Computed values

Calculations on hexagonal NbV2 [#194] with r2SCAN meta-GGA yield a density of 7.15 g/cm³, an energy above competing phases of -64 meV/atom, a cohesive energy of 5.30 eV/atom and a states at Fermi level of 0.84 per eV per atom. Calculations on rhombohedral IrWO6 [#148] with r2SCAN+U yield a density of 7.57 g/cm³, an energy above competing phases of 97 meV/atom and a states at Fermi level of 0.14 per eV per atom. Calculations on monoclinic Ga6GeAs4Se5 [#5] with r2SCAN+rVV10 yield a density of 5.10 g/cm³ and a cohesive energy of 3.48 eV/atom. Calculations on rhombohedral SnBi3As6 [#160] with r2SCAN+rVV10 yield a density of 7.64 g/cm³, an energy above competing phases of 51 meV/atom, a cohesive energy of 2.95 eV/atom and a states at Fermi level of 0.24 per eV per atom. Calculations on NiAs-type CrTe with r2SCAN meta-GGA yield a density of 6.27 g/cm³, an energy above competing phases of 28 meV/atom, a cohesive energy of 3.25 eV/atom and a states at Fermi level of 0.38 per eV per atom. Calculations on Hf2SiSe [P63/mmc] with GGA-PBEsol yield a density of 10.03 g/cm³, an energy above competing phases of 293 meV/atom and a states at Fermi level of 0.39 per eV per atom. With r2SCAN meta-GGA, we obtain for hexagonal ZrO [P-62m] a density of 6.92 g/cm³, a cohesive energy of 7.17 eV/atom and a states at Fermi level of 0.023 per eV per atom. With r2SCAN meta-GGA, we obtain for MgIrIn [P42/mnm] a density of 8.90 g/cm³, a cohesive energy of 4.16 eV/atom and a states at Fermi level of 0.098 per eV per atom. With r2SCAN+rVV10, we obtain for rhombohedral Au3Sn2 [#166] a density of 12.54 g/cm³, an energy above competing phases of 46 meV/atom, a cohesive energy of 3.74 eV/atom and a states at Fermi level of 0.37 per eV per atom. Calculations on tetragonal SiSe2 [#122] with r2SCAN+rVV10 yield a density of 4.03 g/cm³, an energy above competing phases of -500 meV/atom and a cohesive energy of 3.91 eV/atom. When SiSe2 (Ibam) is measured, the density is 3.65 g/cm³. When SiSe2 (phase not stated) is measured, the cohesive energy is 3.61 eV per atom (heats of formation). With r2SCAN meta-GGA, we obtain for YCoGe2 [Cmcm] a density of 6.95 g/cm³, an energy above competing phases of 7 meV/atom, a cohesive energy of 4.76 eV/atom and a states at Fermi level of 0.43 per eV per atom. Calculations on orthorhombic La2Bi12O14(TeO3)4TeSe2 [#42] with r2SCAN+rVV10 yield a density of 8.19 g/cm³, an energy above competing phases of 9 meV/atom and a cohesive energy of 4.30 eV/atom. Calculations on orthorhombic Ba4InO [#63] with optB86b-vdW yield a density of 5.22 g/cm³, an energy above competing phases of 56 meV/atom and a states at Fermi level of 0.40 per eV per atom. With r2SCAN meta-GGA, we obtain for hexagonal LiRu9Pd2 [#187] a density of 11.45 g/cm³, an energy above competing phases of 57 meV/atom, a cohesive energy of 5.57 eV/atom and a states at Fermi level of 0.82 per eV per atom. With r2SCAN meta-GGA, we obtain for orthorhombic MgNi2V2O8 [#64] a density of 4.45 g/cm³, an energy above competing phases of -3 meV/atom and a cohesive energy of 5.58 eV/atom. Calculations on ErGaO3 [Pnma] with r2SCAN meta-GGA yield a density of 8.81 g/cm³ and an energy above competing phases of 28 meV/atom.